Computed values

We ran PBEsol on YbPdPb (P-62m, no. 189) (remark: doubtful: the average over energy may be far from the value at the Fermi level itself, and can even change the other way) and found that its N(E) within ~0.4 eV of E_F is 4.259 states/eV per atom. We ran r2SCAN on Hf2Ti3MoSi4 (Pm, no. 6) and found that its N(E) within ~0.4 eV of E_F is 0.479 states/eV per atom and its mixing enthalpy with respect to P4/m Hf5MoSi4 and P4/m Ti5MoSi4 is 34.96 meV/atom. When AgCu3Al2 (P3m1, no. 156) is calculated with GAM, the N(E) within ~0.4 eV of E_F is 0.285 states/eV per atom. We ran vdW-DF-C09 on TiMo3Se2Te6 (P3m1, no. 156) and found that its N(E) within ~0.4 eV of E_F is 0.278 states/eV per atom. We ran v2-sregTM on a substitutional scandium impurity at the niobium site (14-fold site) in Nb4W2Mo3 (P-3m1, no. 164) (1 in 16) (remark: doubtful: the average over energy may be far from the value at the Fermi level itself, and can even change the other way) and found that its N(E) within ~0.4 eV of E_F is 0.694 states/eV per atom. We ran AM05 on Sc2AuAg3 (P4mm, no. 99) and found that its N(E) within ~0.4 eV of E_F is 0.413 states/eV per atom. We ran r2SCAN on Mo4MnB2Si (Fmmm, no. 69) (remark: not the ground state) and found that its N(E) within ~0.4 eV of E_F is 0.530 states/eV per atom, its spin polarization around the Fermi energy is 19.31 % and its highest spin moment of any atom is 2.741 μ_B. We ran HSE06 on neutral aluminum on the copper site in PtAgCuAl3 (Pmm2, no. 25) (24-atom cell) and found that its N(E) within ~0.4 eV of E_F is 0.327 states/eV per atom. We ran PBEsol on a substitutional cobalt impurity at the copper site in Cu2GaAl3 (P-4m2, no. 115) (1 in 8) and found that its N(E) within ~0.4 eV of E_F is 0.340 states/eV per atom. When HfPtAl (P31m, no. 157) is calculated with TPSS, the N(E) within ~0.4 eV of E_F is 0.428 states/eV per atom. When a substitutional cadmium impurity at the yttrium site in Y2BiO2 (I4/mmm, no. 139) (25% Cd) is calculated with WC, the N(E) within ~0.4 eV of E_F is 0.237 states/eV per atom. When Ti3Fe4P4 (Immm, no. 71) is calculated with HSE06, the N(E) within ~0.4 eV of E_F is 0.335 states/eV per atom. We ran r²SCAN+SOC on Ba3Sr2In4 (P-3m1, no. 164) and found that its N(E) within ~0.4 eV of E_F is 0.719 states/eV per atom. When AuAg2 (Fddd, no. 70) is calculated with r2SCAN, the N(E) within ~0.4 eV of E_F is 0.272 states/eV per atom. We ran HSE06 on neutral interstitial nitrogen in Zr6CN (P-31c, no. 163) (32-atom cell) and found that its N(E) within ~0.4 eV of E_F is 0.619 states/eV per atom. When a substitutional palladium impurity at the platinum site in HfPtGe (P31m, no. 157) (1 in 9) is calculated with HSE06, the N(E) within ~0.4 eV of E_F is 0.275 states/eV per atom. We ran r²SCAN-L on a substitutional lead impurity at the indium site in Ti4AuInC2 (P-6m2, no. 187) (1 in 4) and found that its N(E) within ~0.4 eV of E_F is 0.595 states/eV per atom. We ran r2SCAN on Y8Si3Te4Se (R-3m, no. 166) and found that its N(E) within ~0.4 eV of E_F is 0.275 states/eV per atom. We ran BEEF-vdW on a substitutional germanium impurity at the silicon site (site 2 of 3) in La2Pt3NiSi4 (C222, no. 21) (1 in 12) and found that its N(E) within ~0.4 eV of E_F is 0.555 states/eV per atom. We ran HSE06 on a neutral N interstitial in SrMgAlSn2 (I-4m2) (45-atom cell) and found that its N(E) within ~0.4 eV of E_F is 0.293 states/eV per atom. When a substitutional scandium impurity at the yttrium site in YCu2Ga2 (I4/mmm, no. 139) (1 in 5) is calculated with r2SCAN, the N(E) within ~0.4 eV of E_F is 0.455 states/eV per atom. When neutral interstitial magnesium in SrMgPd5P2 (P4/mmm, no. 123) (36-atom cell) is calculated with r²SCAN-L, the N(E) within ~0.4 eV of E_F is 0.294 states/eV per atom. When neutral silicon on the copper site in ScRhCuSi2 (I-4m2, no. 119) (25-atom cell) is calculated with PBEsol, the N(E) within ~0.4 eV of E_F is 0.499 states/eV per atom. We ran HSE06 on Ba2In5Al3 (P-4m2, no. 115) and found that its N(E) within ~0.4 eV of E_F is 0.232 states/eV per atom.